When AlCu4Ni2 (R3m, #160) is calculated with EAM (force field), the volume is 12.1 Å³/atom. We ran rev-vdW-DF2 on Ge3SiC4 (P-6m2, #187) (+1% uniaxial deformation along [11-20]) and found that its volume is 15.3 Å³/atom.